Computed values

Zn3SeS2 (Cc); GW (G0W0@r2SCAN); calculated least direct gap 3.31 eV; quasiparticle weight at valence top 0.78; quasiparticle weight at conduction bottom 0.81; calculated band gap with spin-orbit coupling 3.26 eV; calculated least direct gap with spin-orbit coupling 3.26 eV
Mg2Ti3VS8 (Cm); r2SCAN meta-GGA; shear modulus 29.2 GPa; Young's modulus 78.3 GPa; Poisson ratio 0.34; density 3.02 g/cm³; hydrostatic bulk modulus 81.5 GPa; universal anisotropy index 0.75
C₁₂H₁₆O₄ (P-1, no. 2); r2SCAN+rVV10; mean electron effective mass 2.80 m_e
Zr3Pt2 (P4/mbm); r2SCAN meta-GGA; plasma frequency 2.87 eV; rms Fermi velocity 2.52 ×10⁵ m/s; resistivity times mean free path 16.5 ×10⁻¹⁶ Ω m²; lowest plasma frequency 2.26 eV; highest plasma frequency 3.81 eV; resistivity times mean free path along best axis 9.92 ×10⁻¹⁶ Ω m²
La₆Ge₂TeSe₃ (C2/m, no. 12); r2SCAN+rVV10; band centre from the Fermi level (filled shells, Ge 4p) -1.32 eV; electrons per atom (filled shells, Te 5s) 1.5; band centre from the Fermi level (filled shells, Te 5s) -12.01 eV; electrons per atom (filled shells, Te 5p) 4.3; band centre from the Fermi level (filled shells, Te 5p) -3.73 eV; electrons per atom (filled shells, Se 4p) 4.5
Co5Pt (P4/mmm); r2SCAN meta-GGA; interband ε2 (3 eV) 16; interband ε2 (5 eV) 4.5
SrAg2SiSe2S2 (C2); r2SCAN meta-GGA; mean Bader charge (Ag) 0.35 e; mean Bader charge (Sr) 1.59 e; mean Bader charge (Si) 2.47 e; mean Bader charge (Se) -1.12 e; mean Bader charge (S) -1.26 e
HfAuGe2 (P4/nmm); r2SCAN meta-GGA; states at Fermi level with spin-orbit coupling 0.37 per eV per atom